Simulation summary

Compound	Symmetry	System	Method	Remark	Result
gas-phase reaction SiMe4 + HF → SiMe3F + CH4	-	-	r2SCAN-D4//PBE0-D3(BJ)	not checked against measurements; the barrier from the reactants' complex may be much higher	one-step barrier height in enthalpy at 298 K with respect to the free reactants 126.3 kJ mol⁻¹
ferroelectric orthorhombic hafnia	-	vacant oxygen site, O site with 4 Hf ligands, mean bond length 2.18 Å, net spin moment 0 μB when the charge is 0 and 1 μB when it is -1	HISS	such values missed their lab check	lattice relaxation energy in charge state 0, starting from the relaxed structure of charge state -1 0.94 eV; Huang-Rhys parameter for charge state 0, from the relaxed geometry of charge state -1 27; effective mode energy in charge state 0, one-dimensional 0/-1 configuration coordinate 27 meV; lattice relaxation energy in charge state -1, starting from the relaxed structure of charge state 0 0.84 eV; Huang-Rhys parameter for charge state -1, from the relaxed geometry of charge state 0 24; effective mode energy in charge state -1, one-dimensional 0/-1 configuration coordinate 26 meV
SO₂(OH)⁻ formation by electron attachment to gas-phase SO(OH)₂ with loss of a neutral hydrogen atom	-	parent molecule: sulfurous acid	PBE0-D3(BJ)//ωB97X-D3(BJ)	not checked against measurements	minimum energy thermochemically required for the reaction at 0 K 0.48 eV
Al(N(CH₃)₂)Br₂(ad) dissociation to Al(N(CH₃)₂)Br(ad) + Br(ad) over Al₃Ta(110) (Al termination)	-	-	harmonic transition-state theory on optB88-vdW//rev-vdW-DF2	the same calculation in rev-vdW-DF2 missed its lab check on barriers	log10 k_fwd (s⁻¹) at 200 °C 7.2; log10 k_fwd (s⁻¹) at 300 °C 8.2; log10 k_fwd (s⁻¹) at 400 °C 8.8; log10(k_rev/s⁻¹) at 300 °C, per site at unit coverages 11.2; log10 of the reaction probability per gas-surface collision at 300 °C 0.0
Cu₂O(100) surface bearing 5.6 bridging OH groups per nm², representing the native oxide of copper	-	reaction HfCp2Me2 → Hf(C5H5)2Me* + Me* (with one of the surface's OH pulled off it and onto the Hf in the product's settled form, so that the unit has no bond to the surface; HfCp2Me2 = bis(cyclopentadienyl)dimethylhafnium), 1.43 nm² supercell	r2SCAN+rVV10	-	d_TS(Hf–O) of the bond formed in the reaction 2.24 Å; d_TS(C–Cu) of the bond formed in the reaction 2.05 Å; Hf–C separation at the saddle point for the bond that breaks 2.52 Å; lower limit of the transition-state imaginary frequency 108 cm⁻¹
H-covered Si(110)	-	reaction GeCl2(g) + H* → GeHCl2* (insertion in a surface bond) at a surface Si atom, 1.25 nm² surface cell	ωB97M-V//r2SCAN+rVV10	not checked against measurements	E_a (relative to the adsorbed state) 1.45 eV; relative energy of the transition state (zero = separated reactants) 0.99 eV; E_a,rev 1.82 eV; overall reaction barrier, maximum energy rise from any state to a subsequent state 1.45 eV
V_O defect in amorphous In-Ga oxide, In/Ga = 1/1	-	structure 1, 180 atoms per cell, E_F = E_C, μ = ½E(O₂)	DFT-HSE06	a learned potential made the glass; not checked against measurements	formation energy at the most stable site in charge state 0 2.24 eV
hydroxyl-covered (0001) face of alpha-Al₂O₃ with 15.3 bridged OH groups/nm²	-	band of the Al-O stretch of OH bonded to two Al (mixed with the bend of OH bonded to two Al; motion of the slab's own bonds; 5 modes per cell) at the reacting site before the step O-H* + O-HfCl3* → (O)2HfCl2* + HCl (earlier: HfCl4 binds at O-H and loses Cl as HCl), cell area 1.4 nm²	r2SCAN+rVV10	less sure, as it couples to atoms that were held	contribution of the assigned motion to the band 46 %
gas-phase ion-pair formation e⁻ + YCl3(SMe2) → YCl2(SMe2)⁺ + Cl⁻ + e⁻	-	-	PBE0-D3(BJ)//ωB97X-D3(BJ)	not checked against measurements	minimum energy thermochemically required for the reaction at 0 K 7.53 eV
an isolated pair of neutral Li and O atoms	-	lowest electronic state found, classical scattering by the repulsive part of the potential, by centre-of-mass energy	scalar-relativistic CCSD(T)	not checked against measurements	transport cross section at 100 eV 0.807 Å²; transport cross section at 300 eV 0.352 Å²; transport cross section at 1000 eV 0.123 Å²; transport cross section at 3000 eV 0.0354 Å²
wurtzite GaN with B on 4.17% of the cation sites	-	stress-free, one quasi-random Ga46B2N48 cell, single domain	r2SCAN+rVV10	-	clamped-ion piezoelectric constant e33 -0.86 C/m²; internal-strain term of e33 1.60 C/m²; C33 at fixed internal atomic coordinates 479 GPa
2H-molybdenum diselenide	-	substitutional lanthanum impurity at the molybdenum site	DFT-HSE06	a charge may not be stable; not checked against measurements	lowest stable defect charge state -3 e
atomic Cl adsorbed on fluorinated bixbyite In2O3(111), with 3.4 bridging F per nm²	-	adsorbate surface density 0.56 × 10¹⁸ m⁻²	RPBE-D3//r2SCAN+rVV10	not checked against measurements; the gap nearly closes, so it's sensitive to the cell and method	E_slab+ads − E_slab − E_ads,free -1.17 eV; adsorption energy with respect to 1/2 Cl₂(g) 0.12 eV
Cl on O's site in amorphous In-Ga oxide (In:Ga = 2:1)	-	at an O site originally bonded to In at 2.08 Å, In at 2.14 Å, In at 2.15 Å, In at 2.40 Å, Fermi level at the conduction band minimum, against ½Cl2 and ½O2	HSE06 (relaxed in HSE06)	a learned potential made the glass; not checked against measurements; one site in one model	formation energy at charge +1 2.31 eV
α-cristobalite SiO₂(101) with single silanols (one OH per surface Si) at 4.9 per nm²	-	reaction Ga-O-H* + HfCl4 → Ga-O-HfCl3* + HCl (next cycle's ligand exchange; following O-H* + GaMe3 → O-GaMe2* + CH4 and then O-GaMe2* + H2O → O-GaMe(OH)* + CH4 and then O-GaMe(OH)* + H2O → O-Ga(OH)2* + CH4; the grafted Ga is bonded to one O and one OH of the surface), 1.63 nm² surface cell	transition-state theory on HSE06-D3(BJ)//r2SCAN+rVV10	r2SCAN+rVV10 missed its lab check on barriers; the products lie above the transition state	log10(k/s⁻¹) from the adsorbed state at 100 °C -0.1; log10(k/s⁻¹) from the adsorbed state at 200 °C 2.7; log10(k/s⁻¹) from the adsorbed state at 300 °C 4.6; log10(k/s⁻¹) from the adsorbed state at 400 °C 5.9
Ru/1T-HfS₂ monolayer with one upper-face S monovacancy (one Ru atom, no substrate)	-	adsorption minimum, atom coming from beneath the sheet	r2SCAN+rVV10	-	net Bader charge of Ru -0.39 e; m_Hirshfeld(Ru) 0.00 μ_B; M_tot 0 μ_B; minimum Ru–S separation 2.29 Å; minimum Ru–Hf separation 2.64 Å
bare (110) face of tungsten	-	reaction Ru(EtCp)2 → C14H17Ru* + H* (by C-H scission; Ru(EtCp)2 = bis(ethylcyclopentadienyl)ruthenium), 1.13 nm² supercell	r2SCAN+rVV10	crowded by its periodic images	C–H separation at the saddle point for the bond that breaks 1.49 Å; lower limit of the transition-state imaginary frequency 929 cm⁻¹; zero-point energy difference between the transition state and the separated reactants -0.40 eV
wurtzite aluminum nitride	-	arsenic interstitial, defects of charge -1 at 1×10²⁰ cm⁻³, 300 K, single-mode relaxation time approximation, no scattering by free electrons or holes	r2SCAN + T-matrix and Boltzmann transport	this method missed its lab check on dopants that give free carriers; the defect's scattering is probably a little low; rough, as an atom is too loosely held to be harmonic	50% accumulation frequency of the lattice thermal conductivity 7.2 THz; phonon MFP at 50% thermal conductivity accumulation 29 nm
non-crystalline In–Ga–Zn oxide with [In]:[Ga]:[Zn] = 1:2:1	-	O atom (bonded to 3 Ga; 3.93 Å from the defect) at interstitial H (charge +1; as a hydroxyl; nearest metals In at 2.5 Å, Ga at 2.5 Å, In at 2.6 Å, Ga at 3.0 Å and Ga at 3.0 Å)	DFT-r2SCAN	not checked against measurements; a learned potential made the glass; includes a lasting rearrangement of the glass; without the cell's charged background, about 0.2 eV higher per unit of positive charge; with the core hole its sign may differ	initial-state chemical shift of the O 1s binding energy from its mean in the defect-free film 0.54 eV; O 1s BE shift (initial state only, same atom, defective minus pristine) 0.06 eV
NiSi	Pnma	MnP-type structure, axes b < a < c, in tension along [001], other stresses relaxed	DFT-r2SCAN	this method missed its lab check; the functionals may not fail in the same way; not well converged with the k-mesh, so an early peak may not be real	tensile σ_ideal (first true-stress peak) 14.9 GPa; ideal strength normalized by Young's modulus 0.098
dissociation of adsorbed CH₂C(CH)CCH into adsorbed CH₂C(C)CCH and adsorbed H on the Ru/Si-terminated (110) surface of CsCl-type RuSi	-	-	RPBE//rev-vdW-DF2	not checked against measurements	Δ_rE for separately adsorbed species 0.70 eV
Al5Mo	R-3c	off-center Cl on Mo's site	PBEsol + defect scattering theory	not checked against measurements	Tr(Δρ_0)/(3c) (c → 0) 66.4 μΩ cm per at.%
amorphous Ta₂O₅ with 4.7 OH per 100 Å² of surface	-	H2O adsorbed on a full inhibitor layer of acetylacetone (enol) (bound by Hacac + OH* → C5H7O2* + H2O; 3.1 per nm²), lateral cell area 1.27 nm², under 10 Pa of gas	transition-state theory on rev-vdW-DF2//r2SCAN+rVV10	r2SCAN+rVV10 missed its lab check on layers' densities and losses; one patch of a glass that a learned potential made; the slab has a lower form	log10(equilibrium coverage) of the molecularly adsorbed species at 250 °C, as a fraction of sites and with reactions neglected -7.0
one Sn atom on free-standing monolayer 1H-TaS2 with one Ta vacancy	-	-	r2SCAN+rVV10 on rev-vdW-DF2 geometries	not checked against measurements; a trap on the path costs more to leave; leaving the opening costs more; noisy, as this method makes the sheet falsely magnetic	cross-layer diffusion barrier starting at the landing site 0.42 eV
the reaction CF2O* → CF2* + O* on Ir(211)	-	-	harmonic transition-state theory on optB88-vdW//rev-vdW-DF2	the same calculation in rev-vdW-DF2 missed its lab check on barriers	log10 k_fwd (s⁻¹) at 200 °C 4.3; log10 k_fwd (s⁻¹) at 300 °C 5.8; log10 k_fwd (s⁻¹) at 400 °C 6.8; log10(k_rev/s⁻¹) at 300 °C, per site at unit coverages 0.6; log10 of the reaction probability per gas-surface collision at 300 °C -1.6
amorphous TiO₂ with 4.1 OH per 100 Å² of surface	-	reaction O-H* + MoO2Br2 → O-MoOBr2(OH)*, lateral cell area 1.46 nm², under 10 Pa of gas	transition-state theory on r2SCAN+rVV10	this method missed its lab check on sticking probabilities; a higher saddle may lie on the way; an unconfirmed saddle; from a constrained structure, not a true saddle; one patch of a glass that a learned potential made; the product can fall back, so it assumes a further step that takes 1 s; with estimated vibrations	log10(net TOF / s⁻¹) at 150 °C, without competing reactions -0.6; log10(net TOF / s⁻¹) at 250 °C, without competing reactions -2.4; log10(net TOF / s⁻¹) at 350 °C, without competing reactions -4.3; log10(net TOF / s⁻¹) at 450 °C, without competing reactions -5.7
gaseous Ta(SiMe3)F4	-	name: tetrafluoro(trimethylsilyl)tantalum	ωB97M-V//ωB97X-D3(BJ)	-	weight of Ta-centered 5d orbitals in the relaxed anion's excess-electron orbital 70 %; weight of F-centered 2p orbitals in the relaxed anion's excess-electron orbital 13 %; weight of Ta-centered 6s orbitals in the relaxed anion's excess-electron orbital 4 %; proportion of the additional electron's orbital in the relaxed negative ion not described by the free atoms' occupied shells 7 %; excess-electron orbital RMS radius (optimised anion) 1.6 Å
gas-phase abstraction from Al(CH₃)₃ by atomic hydrogen to form Al(CH₂)(CH₃)₂ and H₂	-	-	ωB97M-V//ωB97X-D3(BJ)	-	Δ_rH(298 K) -20.5 kJ mol⁻¹; Gibbs free energy of the products relative to the reactants at 100 °C and 1 bar -30.1 kJ mol⁻¹; Gibbs free energy of the products relative to the reactants at 200 °C and 1 bar -33.2 kJ mol⁻¹; Gibbs free energy of the products relative to the reactants at 300 °C and 1 bar -36.5 kJ mol⁻¹; Gibbs free energy of the products relative to the reactants at 400 °C and 1 bar -39.9 kJ mol⁻¹
MoO(CH₂CHCHCH₂)* → Mo(CH₂CHCHCH₂)* + O* on Mo(110)	-	-	RPBE//rev-vdW-DF2	close to its periodic image, so may depend on the cell's size; no saddle was found on the path	peak energy of the proposed reaction pathway with respect to the adsorbed reactant 0.61 eV
amorphous InGaZnO₄ generated with a cooling rate of 270 K/ps	-	O atom (bonded to 1 In, 1 Ga and 1 Zn; to 2 In, 1 Ga and 1 Zn without the defect; 3.40 Å from the defect) at interstitial H (charge -1; as H on metal; nearest metals In at 1.9 Å, In at 1.9 Å, Zn at 2.9 Å, Ga at 3.1 Å and Zn at 3.7 Å)	DFT-r2SCAN	not checked against measurements; a learned potential made the glass; usually not the lowest form at this charge; without the cell's charged background, about 0.2 eV higher per unit of positive charge; with the core hole its sign may differ	initial-state chemical shift of the O 1s binding energy from its mean in the defect-free film -0.10 eV; O 1s BE shift (initial state only, same atom, defective minus pristine) -0.25 eV
clean (100)-oriented TiN surface	-	MoO2Cl2 adsorbed on a full inhibitor layer of benzenethiol (bound by PhSH → C6H5S* + ½ H2; 2.8 per nm²), less one molecule per cell,, 1.78 nm² supercell	r2SCAN+rVV10	its electronic state is in doubt	d_min(Mo_molecule–N_surface) 2.12 Å; d_min(O_molecule–Ti_surface) 1.83 Å; z-position of the precursor Mo relative to the top heavy atom of the undisturbed layer -1.3 Å; sum of the Bader net atomic charges over the adsorbed molecule -1.38 e
ordered Sc₀.₁₂₅Al₀.₈₇₅N	Cm	substitutional silver impurity at the scandium site, ordered alloy	r2SCAN with HSE06 band edges	the carriers may be the host's own; a charge may not be stable	highest stable charge q 2 e